Q: What does DFT (PBEsol) give for a film with its surfaces parallel to the (010) planes of NiPdSi2 (ca. 12 Å thick, in the ordered crystal's own setting)?
A: The lattice constant a is 3.368 Å, the b-axis length is 5.351 Å, the avg. NN distance rNN is 2.325 Å and the vertical distance between the top and bottom atoms is 10.51 Å.

Q: What does DFT (PBE) give for orthorhombic Pb2Cs2Cl3Br3 (space group Amm2)?
A: The average electron effective mass is 0.26 m0.

Q: What does DFT (PBE) give for the (100) orthorhombic GaInN2 surface (space group Pmn2_1) (thickness t = 8.5 Å)?
A: The ionization potential (IP) is 5.43 eV.

Q: What does DFT (PBE) give for face-centered cubic Mg?
A: The lattice constant a is 4.517 Å, the density ρ is 1.752 g/cm³, the avg. NN distance rNN is 3.194 Å and the minimum nearest-neighbour distance is 3.194 Å.
Measurements on Mg (hex, P63/mmc) find a density of 1.74 g/cm³.

Q: What does HSE06@PBE give for the (11-20) rhombohedral Zn2SSe surface (space group R3m) (thickness t = 5.8 Å)?
A: The CBM depth below vacuum is 3.40 eV.

Q: What does PBE+D3(BJ) give for monoclinic Li12Cl9IBr2 (space group C2/m)?
A: The ΔE_mix vs. R-3m Li4Cl3Br and R-3m Li4Cl3I is 1.481 meV/atom.

Task: estimate the rSCAN result for monoclinic Ni3Pt2 (space group C2/m).
Answer: net magnetization 0.62 Bohr magnetons per atom

Task: estimate the DFT (PBEsol) result for Te(Cl) (next to 1 Ag and 3 Li) in rhombohedral AgLiCl2 (space group R3m) (substitution level 1/14).
Answer: lattice constant a 4.032 Å, average distance from the dopant site to its 4 nearest neighbors 2.739 Å and lattice volume change on a per-atom basis 2.077 %